Simulation summary

* CaY₂S₄ (I4̄m2): r²SCAN+rVV10 theoretical Eg^dir 1.48 eV
* YWN3 (Cc): r2SCAN theoretical Eg^dir 2.78 eV